Formula, System, Theory, Remark, Result
"OH-terminated α-cristobalite SiO₂(101), 4.9 single SiOH/nm²", "reaction O-SiH(NMe2)2* + H → O-SiH(NMe2)* + HNMe2 (ligand's removal by a hydrogen atom; following O-H* + SiH(NMe2)3 → O-SiH(NMe2)2* + HNMe2; the grafted Si is bonded to one O of the surface), periodic surface cell, 1.63 nm²", r2SCAN+rVV10, the saddle covers only part of the step, "qB(reacting Si, TS) 3.13 e; qB(reacting N, TS) -1.40 e; qB(reacting H, TS) -0.06 e"
amorphous Si3N4 with 4.3 NH2 and 4.3 NH per nm², "reaction CoCp(CO)2 → CoC7H5O2* (in which the surface's Si-N bond parts; CoCp(CO)2 = dicarbonyl(cyclopentadienyl)cobalt), 1.16 nm² cell", r2SCAN+rVV10, one patch of a glass that a learned potential made; the slab has a lower form, QTAIM charge of the reacting Si atom at the transition state 3.15 e; QTAIM charge of the reacting N atom at the transition state -1.69 e; QTAIM charge of the reacting C atom at the transition state 0.92 e; QTAIM charge of the reacting O atom at the transition state -1.26 e